{"formula": "In₃Ga₂Al₂Sb₇", "sg": "R3m", "xc": "PET-OMat-S+D3(BJ) (machine-learned potential)", "energy of formation [eV per atom]": -0.04}
{"formula": "fluorite-type SrBr₂", "xc": "BEEF-vdW", "calculated band gap [eV]": 4.22}
{"formula": "Hf2MnFeRu4", "sg": "I4/mmm", "xc": "GGA-PBEsol", "transverse speed of sound in a polycrystal [km/s]": 2.917, "elastic Debye temperature [K]": 395.8}
{"formula": "MgGe₂O₅", "sg": "Cmcm", "xc": "r²SCAN", "energy of formation [eV per atom]": -2.06}
{"formula": "Sn₂GeSi", "sg": "Pmm2", "xc": "LDA", "energy of formation [eV per atom]": 0.11}
{"formula": "Na₂TaBiO₆", "sg": "R3", "case": "+1.6% (101̄0) biaxial strain, out-of-plane dimension fixed", "xc": "DD-r2SCANH", "calculated band gap [eV]": 2.89}
{"formula": "CsRbCd₂As₂", "sg": "P3̄m1", "xc": "r²SCAN", "energy of formation [eV per atom]": -0.53}
{"formula": "Heusler MnIr2Al", "sg": "Fm-3m", "xc": "AM05", "volume [Å³ per atom]": 13.4}
{"formula": "TaMo₅", "sg": "P2/m", "xc": "r²SCAN", "volume [Å³ per atom]": 16.0}
{"formula": "Ta3Zr2CN4", "sg": "P3m1", "case": "on the lattice of Ta3Nb2CN4", "xc": "GGA-PBEsol", "resistivity from phonons at 300 K (in the basal plane) [μΩ cm]": 22.17, "electron-phonon coupling constant λ": 0.423, "electrons' mean free path at 300 K [nm]": 4.300}
{"formula": "TaMoSi₂C₄", "sg": "P3m1", "case": "P = 4 GPa", "xc": "TASK", "density of states within about 0.2 eV of the Fermi level [states/eV per atom]": 0.356}
{"formula": "Sn₃PbSe₂Te₂", "sg": "Fmm2", "xc": "B3LYP", "volume [Å³ per atom]": 34.7}
{"formula": "AuCdGaTe₃", "sg": "Cm", "xc": "r²SCAN", "energy of formation [eV per atom]": -0.34}
{"formula": "beta-MoGe₂", "sg": "I4/mmm", "case": "uniaxially strained by -1.2% along [100]", "xc": "rSCAN", "density of states within about 0.2 eV of the Fermi level [states/eV per atom]": 0.173, "mean Fermi velocity [10⁵ m/s]": 4.133, "energy relative to the unstrained cell [meV/atom]": 2.143, "uniaxial stress, positive in tension [GPa]": -3.664}
{"formula": "NbRuGe", "sg": "P6̄m2", "xc": "r²SCAN", "lattice constant a [Å]": 4.270, "lattice constant c [Å]": 2.916, "density [g/cm³]": 9.615, "mean distance to the nearest neighbour [Å]": 2.598}
{"formula": "Mg₃Hg₃Se₅Te", "sg": "P3m1", "xc": "HSE", "mean electron mass [electron masses]": 0.08}